At the LAK on r2SCAN geometries level, an O atom (bonded to 4 Zn; 2.92 Å from the defect) at interstitial H (charge -1; as H on metal; nearest metals Zn at 1.7 Å, Zn at 2.0 Å, Zn at 2.2 Å, Zn at 3.0 Å and Ga at 3.2 Å) in amorphous Ga-Zn oxide (Ga:Zn = 1:5) (remark: such values missed their lab check; a learned potential made the glass; usually not the lowest form at this charge) shows a quadrupole coupling C_Q of ¹⁷O of 1.43 MHz.
According to ωB97M-V//ωB97X-D3(BJ), CO elimination from gaseous FeF₂(CO)₄⁺ yielding FeF₂(CO)₃⁺ (remark: not checked against measurements; a ground state's spin is unsure) has a dissociation energy at 0 K of 0.35 eV.